Simulation summary

Within r²SCAN+rVV10, the reaction Si-O + HF → Si-F + H-O of one molecule with one Si-O bond in amorphous CaMgSi2O6 (at one 1.6 Å bond picked for a low transition state, with the attacked Si bonded to 4 O, and the leaving O to 1 Si and 2 Ca at angles of 94° and 134° to the bond) (remark: barely checked against measurements; a learned potential made the glass; other bonds change too; probably about 0.2 eV too low, to judge by coupled cluster on molecules; the search is unsure in glasses with a metal; includes the molecule's move from another atom, where it may react more easily; the attacked bond doesn't fully break) is found to have an energy barrier relative to the most stable pre-reaction complex at the bond of 0.59 eV.

The reaction O-AlH2(NMe3)* + H2O → O-AlH(OH)(NMe3)* + H2 (co-reactant's ligand exchange; following O-H* + AlH3(NMe3) → O-AlH2(NMe3)* + H2; the grafted Al is bonded to one O and one OH of the surface) on hydroxylated α-Al2O3(0001), with 15.3 bridging OH per nm² (1.37 nm² cell) was studied in HSE06-D3(BJ)//r²SCAN+rVV10 (remark: r2SCAN+rVV10 missed its lab check on barriers), where its activation energy from the adsorbed state equals 0.56 eV, its ΔE‡ relative to separated reactants equals -0.09 eV and its reverse barrier from the adsorbed products equals 1.10 eV.

The ligand transfer F* + SiCl2(CH3)2 → Cl* + SiFCl(CH3)2, which hands Cl to a top Hf atom (originally bonded to 6 F) on HfF₄(1̄11) (1.78 nm² supercell) was studied in r²SCAN+rVV10 (remark: this method missed its lab check on barriers), where its activation energy from the adsorbed state equals 0.51 eV, its energy of the transition state relative to the isolated reactants equals -0.15 eV and its reverse barrier from the adsorbed products equals 0.44 eV.

Within r²SCAN+rVV10, the reaction Ga(CH3)2* + H* → GaCH3* + CH4(g) (elimination from an adsorbed fragment; the group's CH3 leaves with the other site's H) at two bonded surface atoms (Ge-Ga(CH3)2 and Ge-H) on otherwise H-covered Si(110) (1.25 nm² cell) (remark: not checked against measurements) is found to have an activation energy E_a of 1.79 eV and a reverse barrier from the adsorbed products of 1.20 eV.

Within RPBE//r²SCAN+rVV10, the reaction NH2* → NH* + H* (ligand's decomposition on a metal; following NH3 → NH2* + H) on bare Cu(111) facet (0.88 nm² supercell) (remark: not checked against measurements) is found to have a barrier height of 1.57 eV and a reverse barrier of 0.87 eV.

Within rev-vdW-DF2//r²SCAN+rVV10, the etch step Br2(g) → Br (on a further Ge) + Br (on the site's neighbour Ge and the site's own Ge), with the surface's Ge-Ge (the named bond) parted (the first reaction of Br2 near the Ge-Ge back bond of (*Ge)2(*GeBr)GeBr) on Br/Ge(100)-(2×1) with Br-Ge-Ge-Br dimers (cell area 1.28 nm²) (remark: r2SCAN+rVV10 missed its lab check on barriers; a higher saddle may lie on the way; another bond may react more easily) is found to have an activation energy from the adsorbed state of 0.78 eV, an E(TS) − E(separated reactants) of 0.50 eV, a reverse barrier of 0.89 eV and an E_a,overall (largest value of later-state energy minus earlier-state energy) of 0.78 eV.

Within rev-vdW-DF2//r²SCAN+rVV10, the reaction O-Si(SiCl3)Cl2* + N2H4 → O-Si(SiCl3)Cl(NHNH2)* + HCl (co-reactant's ligand exchange; following O-H* + Si2Cl6 → O-Si(SiCl3)Cl2* + HCl; the grafted Si is bonded to one O of the surface; SiCl3 = trichlorosilyl) on α-cristobalite SiO₂(101) surface with 4.9 single silanol groups/nm² (cell area 1.63 nm²) (remark: r2SCAN+rVV10 missed its lab check on barriers; the saddle covers only part of the step) is found to have an activation energy from the adsorbed state of 0.62 eV, a ΔE‡ relative to separated reactants of -0.39 eV and an overall barrier for reaction and desorption, taken as the largest uphill energy difference from any earlier to any later state of 1.01 eV.

Within rev-vdW-DF2//r²SCAN+rVV10, the etch step (*N)2(*NH)Ge(NH2) + HCl(g) → (*N)2(*NH)GeCl + NH3(g) (HCl replacing NH2; Ge in place of the reacting Si atom) on β-phase Si₃N₄ (0001) surface functionalized with NH₂ at 6.0 groups/nm² and NH at 6.0 groups/nm² (cell area 1.50 nm²) (remark: r2SCAN+rVV10 missed its lab check on barriers; a higher saddle may lie on the way; a proton is already shared or passed in the adsorbed state; the saddle covers only a later part of the step) is found to have an activation energy from the adsorbed state of 1.17 eV and an overall reaction barrier, taken as the greatest climb from any state to a later one on the energy profile including desorption of 1.17 eV.

Within rev-vdW-DF2//r²SCAN+rVV10, the etch step SOCl2(g) → Cl (on 2 In) + SOCl (on 1 In and 1 O), with the surface's In-O parted (SOCl2 breaking its S-Cl bond) on clean bixbyite In₂O₃(111) surface (cell area 1.78 nm²) (remark: not checked against measurements) is found to have an activation energy from the adsorbed state of 0.15 eV, an E(TS) − E(separated reactants) of -0.74 eV and a reverse barrier of 1.71 eV.

The reaction NH3(g) → NH2* + H* (dissociative adsorption) at the two atoms of one dimer (bare C and bare C) on diamond(001)-2×1 with H on all other surface sites (1.01 nm² supercell) was studied in ωB97M-V//r²SCAN+rVV10 (remark: r2SCAN+rVV10 missed its lab check on barriers), where its activation energy from the adsorbed state equals 0.62 eV, its apparent activation energy (TS relative to the separated reactants) equals 0.39 eV and its reverse barrier equals 3.41 eV.

The reaction MeOH → OMe* + H* (dissociative adsorption) on adsorbate-free GaAs(110) (1.35 nm² supercell) was studied in rev-vdW-DF2//r²SCAN+rVV10 (remark: r2SCAN+rVV10 missed its lab check on barriers), where its activation energy from the adsorbed state equals 1.39 eV, its apparent activation energy (TS relative to the separated reactants) equals 0.56 eV and its reverse barrier equals 0.52 eV.

The reaction Ga(CH3)2* → GaCH3* + CH3* (decomposition of an adsorbed fragment; the group's CH3 moves to a surface In atom that is bonded to its site, and its Ga atom bonds to a surface P atom that is two bonds from its site) at two bonded surface atoms (In-CH3 and P-Ga(CH3)2) on otherwise adsorbate-free InP(110) surface (1.47 nm² supercell) was studied in r²SCAN+rVV10 (remark: this method missed its lab check on barriers), where its barrier height equals 0.77 eV and its reverse barrier equals 0.43 eV.